{"compound": "junction between GaSb and Hg0.0625Zn0.9375Te on InAs(110)", "method": "HSE06 + spin-orbit coupling", "valence band discontinuity ΔEv (positive if higher in GaSb) [eV]": 0.713, "calculated bandgap of GaSb [eV]": 0.619, "calculated bandgap of Hg0.0625Zn0.9375Te [eV]": 1.78}